{"compound": "Be1 Cd2 Mg1 Te4", "space_group": "Cm", "system": "(010) surface, 6.6 Å slab", "method": "hybrid DFT (HSE06)", "mean distance to the nearest neighbour [Å]": 2.593, "distance between the film's outermost nuclei [Å]": 5.021, "shortest distance between two atoms [Å]": 2.376}
{"compound": "MoReSe4", "space_group": "Pmmn", "system": "sheet, 2 layers", "method": "r²SCAN+D3(BJ)", "mean distance to the nearest neighbour [Å]": 2.502, "height between the outermost atoms [Å]": 10.02, "mean spacing of the layers [Å]": 6.520}
{"compound": "Ga1 Ni1 V1", "space_group": "P63/mmc", "system": "(11-20) surface, 4.1 Å slab", "method": "DFT (r2SCAN)", "mean distance to the nearest neighbour [Å]": 2.514, "distance between the film's outermost nuclei [Å]": 2.696, "shortest distance between two atoms [Å]": 2.490}
{"compound": "Fe1 Pd1 Pt1 V1", "space_group": "I-4m2", "system": "(100) surface, 5.6 Å slab", "method": "DFT (r2SCAN)", "remark": "doubtful", "mean distance to the nearest neighbour [Å]": 2.572, "distance between the film's outermost nuclei [Å]": 3.908, "shortest distance between two atoms [Å]": 2.462}
{"compound": "Pd6SnTe2", "space_group": "I4mm", "system": "(100) surface, 6.0 Å film", "method": "DFT (r2SCAN)", "mean distance to the nearest neighbour [Å]": 2.657, "distance between the film's outermost nuclei [Å]": 4.719, "shortest distance between two atoms [Å]": 2.572}
{"compound": "Ag1 Al1 Zr1", "space_group": "Cmcm", "system": "(100) surface, 9.3 Å slab", "method": "DFT (r2SCAN)", "mean distance to the nearest neighbour [Å]": 2.709, "distance between the film's outermost nuclei [Å]": 8.178, "shortest distance between two atoms [Å]": 2.602}
{"compound": "Hf1 Mo1 N2", "space_group": "Pnma", "system": "(100) surface, 5.4 Å slab", "method": "DFT (r2SCAN)", "mean distance to the nearest neighbour [Å]": 1.985, "distance between the film's outermost nuclei [Å]": 4.672, "shortest distance between two atoms [Å]": 1.825}
{"compound": "Fe1 Mo1 Ni1 Pt1", "space_group": "I-4m2", "system": "(100) surface, 7.2 Å slab", "method": "DFT (r2SCAN)", "remark": "doubtful", "mean distance to the nearest neighbour [Å]": 2.530, "distance between the film's outermost nuclei [Å]": 5.612, "shortest distance between two atoms [Å]": 2.495}
{"compound": "La5 Si1 Te4", "space_group": "I4/m", "system": "(110) surface, 14.2 Å slab", "method": "DFT (r2SCAN)", "mean distance to the nearest neighbour [Å]": 3.090, "distance between the film's outermost nuclei [Å]": 13.17, "shortest distance between two atoms [Å]": 2.891}
{"compound": "As1 Ca1 Cu1", "space_group": "P-6m2", "system": "(11-20) surface, 10.2 Å slab", "method": "DFT (r2SCAN)", "mean distance to the nearest neighbour [Å]": 2.527, "distance between the film's outermost nuclei [Å]": 8.383, "shortest distance between two atoms [Å]": 2.279}
{"compound": "Ag1 Al1 Sc1 Zn1", "space_group": "F-43m", "system": "(110) surface, 6.8 Å slab", "method": "DFT (r2SCAN)", "mean distance to the nearest neighbour [Å]": 2.748, "distance between the film's outermost nuclei [Å]": 5.075, "shortest distance between two atoms [Å]": 2.712}
{"compound": "Bi1 Sb1 Te3", "space_group": "R3m", "system": "free-standing 2D crystal, 1-layer", "method": "r²SCAN+D3(BJ)", "mean distance to the nearest neighbour [Å]": 3.054, "height between the outermost atoms [Å]": 7.471, "lattice constant a [Å]": 4.316}
{"compound": "Co1 Nb1", "space_group": "Pnma", "system": "(010) surface, 7.9 Å slab", "method": "DFT (r2SCAN)", "mean distance to the nearest neighbour [Å]": 2.441, "distance between the film's outermost nuclei [Å]": 5.825, "shortest distance between two atoms [Å]": 2.439}
{"compound": "Ir1 Pt1", "space_group": "I41/amd", "system": "(001) surface, 3.9 Å slab", "method": "DFT (r2SCAN)", "mean distance to the nearest neighbour [Å]": 2.604, "distance between the film's outermost nuclei [Å]": 1.944, "shortest distance between two atoms [Å]": 2.557}
{"compound": "perovskite YRuO3", "system": "(100) surface, 11.6 Å slab", "method": "DFT (r2SCAN)", "mean distance to the nearest neighbour [Å]": 2.045, "distance between the film's outermost nuclei [Å]": 10.76, "shortest distance between two atoms [Å]": 1.925}
{"compound": "Ag1 Au4 Cu3 Sn4", "space_group": "C2/m", "system": "(010) surface, 19.6 Å slab", "method": "DFT (r2SCAN)", "mean distance to the nearest neighbour [Å]": 2.717, "distance between the film's outermost nuclei [Å]": 17.33, "shortest distance between two atoms [Å]": 2.641}
{"compound": "Cr1 Ni1 P2 Sr1", "space_group": "I-4m2", "system": "(100) surface, 7.6 Å slab", "method": "DFT (PBEsol)", "remark": "doubtful", "mean distance to the nearest neighbour [Å]": 2.372, "distance between the film's outermost nuclei [Å]": 5.999, "shortest distance between two atoms [Å]": 2.146}
{"compound": "Cu1 Mg2 Sc2", "space_group": "I4/mmm", "system": "(110) surface, 4.6 Å slab", "method": "DFT (r2SCAN)", "mean distance to the nearest neighbour [Å]": 2.731, "distance between the film's outermost nuclei [Å]": 2.219, "shortest distance between two atoms [Å]": 2.578}
{"compound": "In2 La1 Pd1", "system": "film, in (001) orientation,, thickness ~11 Å, Zn replacing the outermost In atoms", "method": "DFT (PBEsol)", "mean distance to the nearest neighbour [Å]": 2.771, "height between the outermost atoms [Å]": 9.749, "distance from a replaced site to the nearest atom of the rest of the film [Å]": 2.655}
{"compound": "Nb1 W1", "system": "film, in (111) orientation,, thickness ~7 Å, Mo replacing the outermost Nb atoms", "method": "DFT (PBEsol)", "mean distance to the nearest neighbour [Å]": 2.606, "height between the outermost atoms [Å]": 5.934, "distance from a replaced site to the nearest atom of the rest of the film [Å]": 2.510}
{"compound": "Ag1 I1 In2 Te3", "space_group": "Cm", "system": "(010) surface, 11.1 Å slab", "method": "DFT (PBEsol)", "mean distance to the nearest neighbour [Å]": 2.729, "distance between the film's outermost nuclei [Å]": 9.808, "shortest distance between two atoms [Å]": 2.587}
{"compound": "Cd1 Hg1 Te4 Zn2", "space_group": "Cm", "system": "(010) surface, 6.6 Å slab", "method": "hybrid DFT (HSE06)", "mean distance to the nearest neighbour [Å]": 2.665, "distance between the film's outermost nuclei [Å]": 4.993, "shortest distance between two atoms [Å]": 2.583}
{"compound": "Ga2 Ir1 La5", "space_group": "Pbam", "system": "(100) surface, 7.9 Å slab", "method": "DFT (r2SCAN)", "mean distance to the nearest neighbour [Å]": 2.951, "distance between the film's outermost nuclei [Å]": 6.757, "shortest distance between two atoms [Å]": 2.712}
{"compound": "ZrTi2Nb2N5", "space_group": "I4mm", "system": "(110) surface, 6.5 Å film", "method": "DFT (r2SCAN)", "mean distance to the nearest neighbour [Å]": 2.095, "distance between the film's outermost nuclei [Å]": 4.654, "shortest distance between two atoms [Å]": 1.976}